Calculated properties

Experimentally, unstrained CaS (NaCl type, Fm-3m) has a band gap of 4.43 eV (single crystal, 2 K, indirect, X conduction band to Γ valence band). When rock-salt CaS (space group Fm-3m) (+2.4% biaxial strain in the (111) plane, other dimensions held) is calculated with HSE06, the theoretical E_gap is 3.48 eV.
We ran WC on the Mo-Fe-Pt-Ni compound MoFePtNi (space group P4mm) and found that its density of states within about 0.2 eV of the Fermi energy is 0.842 states/eV per atom, its average Fermi velocity is 3.164 10⁵ m/s, its spin polarization ratio near the Fermi energy is -31.96 % and its maximum local spin moment is 2.828 μ_B.
We ran SevenNet-0 (machine-learned potential) on Ba3Ga3Si2VO14 (space group P321) and found that its G_VRH is 40.84 GPa, its Young's modulus (Voigt–Reuss–Hill average) is 106.9 GPa, its stiffness matrix element C11 is 138.6 GPa, its stiffness matrix element C12 is 66.62 GPa, its stiffness matrix element C13 is 68.65 GPa and its stiffness matrix element C33 is 152.1 GPa.
We ran MACE-MPA-0 (machine-learned potential) on potassium magnesium oxide (K2MgO2) (space group Immm) (remark: without LO-TO splitting) and found that its highest phonon wavenumber at q = 0 (without LO–TO splitting) is 457 1/cm.
We ran LAK on the Hf-Au-Al compound Hf2Au3Al3 (space group Amm2) (on the lattice of Hf2Au3Ga3) and found that its density of states within about 0.2 eV of the Fermi energy is 0.413 states/eV per atom.
We ran MACE-MPA-0 (machine-learned potential) on Pb3NP (space group Pm-3m) and found that its cell volume per atom is 24.4 A^3/atom.
We ran PBE0@PBE on W3MoS4Se4 (space group Cm) (-0.8% biaxial strain in the (100) plane) and found that its theoretical E_gap is 1.96 eV.
We ran r2SCAN on ZrGeSi2O8 (space group C2/m) and found that its electron effective mass is 1.10 m_e.
We ran PET-OMAD-S+D3(BJ) (machine-learned potential) on GaAl6PAs6 (space group Imm2) and found that its E_f is -0.36 eV/atom.
When the Hf-Mn-Co compound Hf2MnCo (space group P4/mmm) (P4/mmm order with 67% unlike pairs) is calculated with RPBE, the theoretical E_gap is 0.00 eV.
When demicheleite-(Br) (BiSBr) (space group Pnma) (-4.5% biaxial strain in the (100) plane, other dimensions held) is calculated with PBE+D3(BJ), the lowest zone-center optical phonon frequency (negative if imaginary) is 36.34 1/cm, the orientationally averaged electronic relative permittivity εr,∞ is 9.813 and the direction-averaged n(0) is 3.133.
When Sn4S3Se5 (space group Cm) (+2% biaxial strain in the (100) plane) is calculated with HSEsol, the theoretical minimum direct energy gap is 1.122 eV.
We ran HSE06 on In2SeS (space group P-3m1) (-1.5% biaxial strain in the (0001) plane) and found that its theoretical minimum direct energy gap is 1.492 eV.
We ran PBE on NaNbO3 (space group R3c) (+1.5% uniaxial strain along [0001]) and found that its mean transverse strain ε_trans is -0.330 %.
When Al4Se3S (space group P3m1) is calculated with HSE06, the theoretical minimum direct energy gap is 3.069 eV.
We ran SevenNet-l3i5 (machine-learned potential) on K2OsH5Br (space group I4mm) (remark: not the ground state; doubtful: it relaxed to a cell whose proportions differ from the given one's by over 8%) and found that its lowest zone-center optical phonon frequency (negative if imaginary) is -272.2 1/cm.
We ran PBE+D3(BJ) on SnZrS2Se2 (space group P3m1) and found that its crystal density is 5.027 g cm⁻³, its mean nearest-neighbour (NN) spacing is 2.618 Å, its unit-cell edge length a is 3.718 Å, its lattice parameter c is 11.92 Å and its mean distance d_avg of the 6 nearest atoms from the Zr site is 2.628 Å.
Experimentally, unstrained Ti3Sn (P63/mmc) has a density of 6 g/cm³. We ran PBE on Ti3Sn (space group Pm-3m) (+0.75% uniaxial strain along [001]) and found that its crystal density is 6.030 g cm⁻³, its mean nearest-neighbour (NN) spacing is 2.934 Å, its smallest first-neighbour distance of titanium is 2.934 Å, its maximum first-shell bond length around titanium is 2.950 Å and its mean transverse strain ε_trans is -0.340 %.
We ran rev-vdW-DF2 on SnGeO2 (space group Pmn21) and found that its theoretical E_gap is 1.43 eV.
We ran PBE on Co4GeSi3 (space group P21) (at 7.5 GPa) and found that its unit-cell edge length a is 6.249 Å, its b lattice parameter is 4.432 Å, its lattice parameter c is 6.285 Å, its crystal density is 7.491 g cm⁻³, its mean nearest-neighbour (NN) spacing is 2.312 Å and its smallest first-neighbour distance of cobalt is 2.293 Å.
When MnFe5 (space group P-3m1) (+1.5% biaxial strain in the (0001) plane, other dimensions held) is calculated with PBEsol, the magnetic moment per atom is 1.94 μB per atom.
When CsCl-type SiCo is calculated with r2SCAN, the density of states within about 0.2 eV of the Fermi energy is 0.319 states/eV per atom, the average Fermi velocity is 3.904 10⁵ m/s, the spin polarization ratio near the Fermi energy is -44.23 % and the maximum local spin moment is 0.964 μ_B.
When ScHg3C (space group Pm-3m) is calculated with LDA, the lowest zone-center optical phonon frequency (negative if imaginary) is -54.71 1/cm.
We ran PBE on nickel germanide (NiGe) (space group Pm-3m) (remark: without LO-TO splitting) and found that its highest phonon wavenumber at q = 0 (without LO–TO splitting) is 135 1/cm.
When PbZnTe2 (space group P3m1) is calculated with PBE+U, the cell volume per atom is 37.1 A^3/atom.
When KLiH2Te2 (space group Pm) (+1.6% uniaxial strain along [001]) is calculated with PBE, the unit-cell edge length a is 4.797 Å, the b lattice parameter is 5.197 Å, the lattice parameter c is 7.286 Å, the crystal density is 2.875 g cm⁻³, the mean nearest-neighbour (NN) spacing is 2.031 Å and the smallest first-neighbour distance of lithium is 2.344 Å.
When the Au-Cu-Sn compound Au3Cu3Sn2 (space group P-6m2) is calculated with r2SCAN, the unit-cell edge length a is 6.124 Å, the lattice parameter c is 4.185 Å, the crystal density is 12.45 g cm⁻³, the mean nearest-neighbour (NN) spacing is 2.726 Å, the smallest first-neighbour distance of copper is 2.710 Å and the maximum first-shell bond length around copper is 3.096 Å.
When scandium indium nitride (Sc4In3N7) (space group C2/m) (+2% uniaxial strain along [010]) is calculated with r2SCAN, the static dielectric constant is 46.6.
Measurements on Ba (A2, Im-3m) find a Poisson's ratio of 0.28 (298 K). We ran PBE on Ba (space group Fm-3m) and found that its stiffness matrix element C44 is 9.51 GPa and its Voigt-Reuss-Hill Poisson ratio ν_VRH is 0.295.
Experimentally, GaP (F-43m) has an electron mass of 0.25 m_e (n-type, cyclotron mass, B along [100], pulsed-field cyclotron resonance). When zinc-blende GaP (+1% uniaxial strain along [110]) is calculated with r2SCAN, the electron effective mass is 0.31 m_e.
Experimentally, unstrained BaTiO3 (P4mm) has an electron mass of 6.5 m_e. We ran PBEsol on rhombohedral BaTiO3 (space group R3m) (+1.6% uniaxial strain along [0001]) (remark: doubtful) and found that its electron effective mass is 1.18 m_e.
We ran r2SCAN on CaLa2Te4 (space group I-42d) and found that its crystal density is 6.019 g cm⁻³, its mean nearest-neighbour (NN) spacing is 3.216 Å, its unit-cell edge length a is 9.656 Å, its lattice parameter c is 9.803 Å and its mean distance d_avg of the 9 nearest atoms from the Te site is 3.487 Å.